Simulation summary

TiNbSi4 (Amm2) | DFT (PBEsol) | a-axis length 3.578 Å | b 3.528 Å | lattice parameter c 13.61 Å | ρ 4.893 g/cm3 | average distance from each atom to its closest neighbor 2.505 Å | shortest interatomic distance d_min 2.413 Å
delta-titanium nitride, C substitutional on N (C(N)), 1 out of 16 | DFT (PBE) | DOS near EF (about ±0.4 eV) 0.425 states/eV per atom
Al2O3 (aluminum oxide) (R3m), (11-20)-oriented surface, 6.0 Å thick film | rigid-ion Morse (force field) | E_surf 2.3 J/m^2 [measured: Al2O3 (phase not stated): mean surface energy 0.905 J/m² (polycrystal)]
WSiC2 (R3m), (11-20) surface, 9.3 Å film | DFT (PBE) | work function φ 4.6 eV
In5GaPAs5 (Cm) | DFT (PBE) | ρ 5.174 g/cm3 | average distance from each atom to its closest neighbor 2.587 Å | a-axis length 14.24 Å | b 4.297 Å | lattice parameter c 12.17 Å | β angle of the conventional unit cell 115.3 deg
(100) titanium dioxide-II surface, 6.9 Å thick film | DFT (PBE) | average distance from each atom to its closest neighbor 1.847 Å | film thickness measured between the outermost atomic centers 6.641 Å | shortest interatomic distance d_min 1.781 Å
La3YO6 (P3m1), neutral La vacancy (site 1 of 3), 40-atom cell | r2SCAN+rVV10 | total spin magnetic moment of the cell 3 μB | largest single-site spin moment (m_max) 0.653 μB
MgCdZn2O4 (Amm2), (010) surface, 4.0 Å film | PW91 (remark: doubtful: it includes the strain energy of another functional's geometry) | E_surf 2.6 J/m^2
ScInAlGaO6 (R3) | DFT-LDA (remark: doubtful: it includes the strain energy of another functional's geometry) | formation energy -2.8 eV per atom
(111) antifluorite lithium selenide surface (Fm-3m), 10.3 Å thick film | DFT (PBE) (remark: doubtful: it includes the strain energy of another functional's geometry) | E_surf 0.3 J/m^2
Sn2SSe2Te (Pm), sheet, 2 layers | r2SCAN+rVV10 (remark: doubtful) | ionization energy 5.8 eV
CuP2 (copper diphosphide) (P21/c), (001)-oriented surface, 13.9 Å thick film | PBE+D3(BJ) (remark: doubtful: it includes the strain energy of another functional's geometry) | E_surf 1.6 J/m^2
Cs2SnBr3I3 (Fmm2) | HSE06 hybrid DFT | theoretical band-gap energy 1.4 eV [measured: Cs2SnBr3I3 (cubic, Fm-3m): band gap 1.43 eV]
Al3B2P2As3 (R3m), (11-20) surface, 3.7 Å film | DFT (PBEsol) (remark: doubtful: it includes the strain energy of another functional's geometry) | E_surf 0.7 J/m^2
CuNiSeTe (R3m) | DFT (PBEsol) | DOS near EF (about ±0.2 eV) 0.611 states/eV per atom | Fermi-surface average of vF 5.525 10⁵ m/s
Ge2SiN4 (I-42d) | PET-MAD-S 1.6 (machine-learned potential) | formation energy -0.5 eV per atom